Calculated properties

According to vdW-DF-cx, Ba3Mg2ZnB3O9F3 [R3, no. 146] has a CBM effective mass of 0.49 m_0. According to DFT-PBEsol, HfZrGe2O8 [Cm, no. 8] has a CBM effective mass of 0.53 m_0. According to r2SCAN+D3(BJ), Cd2Zn2SeTe3 [R3m, no. 160] has a CBM effective mass of 0.10 m_0. At the optB88-vdW level, WMo2S3Se3 [Cm, no. 8] (remark: doubtful) shows a CBM effective mass of 0.56 m_0. According to DFT (LDA), InAlGa2O6 [R3, no. 146] has a CBM effective mass of 0.26 m_0. According to DFT (LDA), Ni2Cl3Br [C2/m, no. 12] (remark: doubtful: the gap is so narrow that the bands may be inverted) has a CBM effective mass of 1.02 m_0. According to PBE+D3(BJ), arsenic trisulfide [P-1, no. 2] has a CBM effective mass of 0.62 m_0. According to DFT-PBEsol, Hg4TiGeSe8 [C2, no. 5] has a CBM effective mass of 0.17 m_0. At the DFT-PBEsol level, In2Al3As5 [Imm2, no. 44] shows a CBM effective mass of 0.06 m_0. At the DFT-PBEsol level, BaPbHf2O6 [I4mm] shows a CBM effective mass of 0.42 m_0. According to DFT (LDA), Al3Nb3N8 [P-6, no. 174] has a CBM effective mass of 0.83 m_0. According to LAK, a free-standing 2D crystal of WSSe [R3m, no. 160] (3-layer slab) (remark: doubtful) has a CBM effective mass of 0.35 m_0. According to DFT (LDA), a free-standing 2D crystal of SnPtS4 [P2/m, no. 10] (3-layer slab) has a CBM effective mass of 0.67 m_0. According to DFT-r2SCAN, Tl6TaNbSe8 [P-43m] has a CBM effective mass of 1.20 m_0. According to rev-vdW-DF2, ScInAlN3 [P3m1, no. 156] has a CBM effective mass of 0.54 m_0. At the DFT (LDA) level, a free-standing 2D crystal of tetragonal bismuth oxyiodide [P4/nmm, no. 129] (1-layer slab) shows a CBM effective mass of 0.18 m_0. According to BLYP, MgZnGa3AlO8 [R3m, no. 160] has a CBM effective mass of 0.29 m_0. According to DFT-PBEsol, AlGaAs2 [Cm, no. 8] has a CBM effective mass of 0.06 m_0. At the optB88-vdW level, a free-standing 2D crystal of platinum disulfide [P-3m1, no. 164] (1-layer slab) shows a CBM effective mass of 0.39 m_0. At the DFT (LDA) level, Sr4ZrSn3O12 [P4/m] shows a CBM effective mass of 0.40 m_0. According to LAK, YSc2AlN4 [P2/m, no. 10] has a CBM effective mass of 0.30 m_0. At the DFT-r2SCAN level, In5GaAl2P6Sb2 [Fmm2, no. 42] shows a CBM effective mass of 0.10 m_0. At the LDA (VWN) level, InGaSSe [R3m, no. 160] shows a CBM effective mass of 0.09 m_0. At the DFT-PBE level, chromium(III) oxychloride [Pmmn, no. 59] shows a CBM effective mass of 1.37 m_0. According to DFT-PBE, CdZnNbVO7 [P1, no. 1] has a CBM effective mass of 1.83 m_0. At the r2SCAN+D3(BJ) level, a free-standing 2D crystal of Sn2SSe3 [Pc, no. 7] (1-layer slab) (remark: doubtful) shows a CBM effective mass of 0.34 m_0. According to r2SCAN+D4, In3GaTe2SeS [Cm, no. 8] has a CBM effective mass of 0.13 m_0. According to DFT-PBE, BaCa2F6 [Immm, no. 71] has a CBM effective mass of 0.53 m_0. According to DFT-PBEsol, Mg3Si2GeN3P3 [P31m, no. 157] (remark: doubtful) has a CBM effective mass of 0.46 m_0. According to vdW-DF-cx, GaSc3B2N6 [Cm, no. 8] has a CBM effective mass of 1.55 m_0. According to DFT-PBEsol, HfGeSnSiO8 [I-4m2] has a CBM effective mass of 0.24 m_0. According to PBE+D3(BJ), a free-standing 2D crystal of CdI2-type tin diselenide (2-layer slab) has a CBM effective mass of 0.31 m_0.